CaAlIn5 (P4/mmm) / WC / average DOS within approximately ±0.2 eV of the Fermi level 0.369 states/eV per atom
cubic HfV<sub>4</sub>W (F-43m, no. 216) / LAK / average DOS within approximately ±0.2 eV of the Fermi level 1.676 states/eV per atom
orthorhombic TaSi (Pnma, no. 62), uniaxially strained by +0.5% along [001] / LDA (VWN) / average DOS within approximately ±0.2 eV of the Fermi level 0.535 states/eV per atom
monoclinic BAl<sub>3</sub>N<sub>2</sub>As<sub>2</sub> (Cm, no. 8) / v2-sregTM / average DOS within approximately ±0.2 eV of the Fermi level 0.028 states/eV per atom
hexagonal WPt<sub>5</sub> (P-62m, no. 189) / WC / average DOS within approximately ±0.2 eV of the Fermi level 1.077 states/eV per atom
body-centered cubic Ta, shear strain of +4.5% between the [110] and [001] directions / LAK / average DOS within approximately ±0.2 eV of the Fermi level 1.302 states/eV per atom / mean magnitude of the group velocity on the Fermi surface 5.668 10⁵ m/s / directionally averaged bare plasma frequency 8.082 eV / direction-averaged resistivity scaling figure of merit (ρ<sub>0λ</sub>) 4.784 10⁻¹⁶ Ω m² / shear stress σ<sub>s</sub> 3.765 GPa [measured: unstrained Ta (Im-3m): plasma energy = 6.2 eV]
trigonal GeTe<sub>2</sub> (P-3m1, no. 164) / AM05 / average DOS within approximately ±0.2 eV of the Fermi level 0.590 states/eV per atom
monoclinic AuInTe<sub>4</sub> (C2/m, no. 12) / optB86b-vdW / average DOS within approximately ±0.2 eV of the Fermi level 0.525 states/eV per atom
LaPdInGa2 (I-4m2) / HSE06 hybrid DFT / average DOS within approximately ±0.2 eV of the Fermi level 0.337 states/eV per atom
cubic MnCo (Pm-3m, no. 221), +3.6% biaxial strain parallel to (110), zero out-of-plane strain / DFT (PBEsol) / average DOS within approximately ±0.2 eV of the Fermi level 0.913 states/eV per atom / mean magnitude of the group velocity on the Fermi surface 3.093 10⁵ m/s / near-E<sub>F</sub> spin polarization 83.14 % / largest atomic spin magnetic moment 2.839 μ_B / strain energy 42.91 meV per atom / mean in-plane normal stress in the tension-positive convention 15.65 GPa
hexagonal ScRhGe (P-62m, no. 189) / WC / average DOS within approximately ±0.2 eV of the Fermi level 0.417 states/eV per atom
monoclinic Y<sub>2</sub>Co<sub>2</sub>RhSn (C2/m, no. 12) / PBEsol+SOC / average DOS within approximately ±0.2 eV of the Fermi level 0.969 states/eV per atom / largest atomic spin magnetic moment 0.351 μ_B / largest orbital moment magnitude on any atom 0.041 μ_B
CuZnI3Br (P1, No. 1) / rVV10 / average DOS within approximately ±0.2 eV of the Fermi level 1.095 states/eV per atom / Voigt–Reuss–Hill shear modulus 3.63 GPa / polycrystalline Young's modulus (Hill) 10.02 GPa / ν<sub>VRH</sub> 0.380
rhombohedral Lu<sub>2</sub>N (R-3m, no. 166) / MVS / average DOS within approximately ±0.2 eV of the Fermi level 0.678 states/eV per atom
Hf4C2SbP (P-6m2) / DFT-LDA / average DOS within approximately ±0.2 eV of the Fermi level 0.433 states/eV per atom
ScZrIn6 (P4/mmm) / HSE06 hybrid DFT / average DOS within approximately ±0.2 eV of the Fermi level 0.314 states/eV per atom
rhombohedral Ca<sub>2</sub>Pd<sub>3</sub>Zn (R-3m, no. 166) / DFT (PBEsol) / average DOS within approximately ±0.2 eV of the Fermi level 0.307 states/eV per atom / Voigt–Reuss–Hill shear modulus 40.20 GPa / polycrystalline Young's modulus (Hill) 105.8 GPa / elastic modulus C<sub>11</sub> 163.7 GPa / elastic modulus C<sub>12</sub> 61.17 GPa / elastic modulus C<sub>13</sub> 62.05 GPa
rhombohedral SrCu (R-3m, no. 166) / rSCAN / average DOS within approximately ±0.2 eV of the Fermi level 0.549 states/eV per atom
cubic Cu<sub>3</sub>PSe<sub>4</sub> (P-43m, no. 215), (001) plane strained biaxially by +1% / DFT (PBEsol) / average DOS within approximately ±0.2 eV of the Fermi level 0.339 states/eV per atom / strain energy 0.886 meV per atom / mean in-plane normal stress in the tension-positive convention 0.681 GPa
tetragonal HfTi<sub>2</sub>InB (P4/mmm, no. 123) / AM05 / average DOS within approximately ±0.2 eV of the Fermi level 0.674 states/eV per atom
monoclinic WZn (P2<sub>1</sub>/m, no. 11) / r2SCAN+rVV10 / average DOS within approximately ±0.2 eV of the Fermi level 0.297 states/eV per atom
hexagonal YAuGa (P6<sub>3</sub>/mmc, no. 194) / HSEsol / average DOS within approximately ±0.2 eV of the Fermi level 0.395 states/eV per atom / Voigt–Reuss–Hill shear modulus 59.82 GPa / polycrystalline Young's modulus (Hill) 149.8 GPa / ν<sub>VRH</sub> 0.252 / longitudinal wave speed c<sub>L</sub> in a polycrystal 4.310 km/s / polycrystalline transverse sound velocity 2.482 km/s
orthorhombic Ti<sub>3</sub>Ru<sub>4</sub>Ta (Pmmm, no. 47) / DFT (PBEsol) / average DOS within approximately ±0.2 eV of the Fermi level 0.438 states/eV per atom / Voigt–Reuss–Hill shear modulus 112.9 GPa / polycrystalline Young's modulus (Hill) 293.6 GPa / ν<sub>VRH</sub> 0.300 / longitudinal wave speed c<sub>L</sub> in a polycrystal 6.148 km/s / polycrystalline transverse sound velocity 3.288 km/s
Ca4Mg (I4/m) / DFT (PBEsol) / average DOS within approximately ±0.2 eV of the Fermi level 1.202 states/eV per atom / Voigt–Reuss–Hill shear modulus 7.52 GPa / polycrystalline Young's modulus (Hill) 20.10 GPa / elastic modulus C<sub>11</sub> 31.29 GPa / elastic modulus C<sub>12</sub> 12.87 GPa / elastic modulus C<sub>13</sub> 16.30 GPa